First-principles data

[HSE06] C vacancy with added 3 H near the interface of SiO2 on the polar faces of 4H-SiC, 3.8 Å into the 4H-SiC from interface 1, the Si face, (0001), of 4H-SiC against SiO2 (remark: one site in one model; a metastable level; this method missed its lab check): thermodynamic transition level ε(+3/+2) relative to the 4H-SiC valence band maximum = 1.05 eV